Task: estimate the ωB97M-V without VV10//ωB97X-D3(BJ) result for gaseous SnCl2(NMe3) (name: dichloro(trimethylamine)tin).
Answer: total dipole moment 6.12 D

Q: What does RPBE on r2SCAN geometries give for the recoil ejection of SiCl3 from the surface of (2×1)-reconstructed Si(100) surface with one H per dimer atom, to which 3.4 HCl per nm² are then added (SiCl3 recoiling as a unit along the outward normal, bound to the surface by 1 Si–Si bond, its Si initially 1.19 Å below the uppermost atom, 1.18 nm² supercell at 0 K) (remark: the same calculation in r2SCAN missed its lab check on differences between elements' cohesive energies)?
A: The rigid separation energy of neutral SiCl3 from the surface (no atoms relaxed) is 2.37 eV.

Task: estimate the RPBE//rev-vdW-DF2 result for the reaction SiF2I* → SiF2* + I* on Ru/Si-terminated CsCl-type RuSi(110).
Answer: energy barrier for the surface reaction from the adsorbed initial state 0.28 eV

Q: What does r2SCAN with HSE06 band edges give for zirconium substituting for aluminum in rhombohedral aluminum trifluoride (remark: less sure for a partly filled d or f shell; the host's gap may be too narrow; this method missed its lab check)?
A: The (+/0) thermodynamic transition level above the valence band edge is 7.57 eV, the (+/0) thermodynamic transition level below the conduction band edge is 2.95 eV, the (0/-) thermodynamic transition level above the valence band edge is 9.35 eV and the (0/-) thermodynamic transition level below the conduction band edge is 1.16 eV.